Crystal, Symmetry, System, experiment, Theory, Remark, Result
GaPbAg4La2, R-3m, under +5.4% shear between [1-100] and [0001], -, LDA, -, ⟨dNN⟩ 2.903 Å; minimum first-shell distance around Pb 3.103 Å; longest Pb bond length in the first coordination shell 3.496 Å
Ni (nickel), -, -, "bulk modulus = 177.3 GPa (293 K, unmagnetised, soft)", PBE, -, bulk elastic modulus 192 GPa
NiCo2RuSi8, P4/mmm, -, -, SCAN, doubtful: it includes the strain energy of another functional's geometry, formation enthalpy -0.4 eV/atom
NaLi2H3, P-3m1, +1% uniaxial strain along [11-20], -, GW (G0W0@PBE), -, calculated lowest direct band-gap energy E_dir 5.870 eV
Si (silicon), -, two-dimensional structure, -, RPBE, without LO-TO splitting, top zone-centre optical mode 578 cm⁻¹
ZrSnS2Se2, C2, -, -, PBEsol, doubtful: it relaxed to a cell whose proportions differ from the given one's by over 8%, calculated lowest direct band-gap energy E_dir 1.034 eV
Ti4C3N, Pm-3m, -, -, GFN1-xTB (tight binding), -, shear modulus (VRH average) 136.3 GPa; VRH Young's modulus 349.1 GPa; elastic stiffness c11 449.6 GPa; elastic stiffness c12 172.9 GPa; elastic stiffness c44 135.0 GPa; ν_VRH 0.281
HfZr, Cmmm, -, -, PET-OMAD-S (machine-learned potential), -, lowest optical-branch frequency at the BZ center (negative for an imaginary mode) -66.04 cm⁻¹
wurtzite BeTe, P63mc, -1.5% biaxial strain in the (0001) plane, -, PBE, -, "strain energy Es 5.120 meV atom⁻¹; average in-plane normal stress (+ tensile, − compressive) -2.249 GPa"
Li3Ni4ZnO8, R-3m, -, -, PBE+U, -, magnetic moment 0.3 μB/atom
PtMoS4, C2/m, -, -, r2SCAN+rVV10, -, Mo-site bond length averaged over the 6 nearest neighbours 2.418 Å
TiLaO2S, P4/mmm, -, -, PBE, -, DOS within ~0.2 eV of EF 0.397 states/eV per atom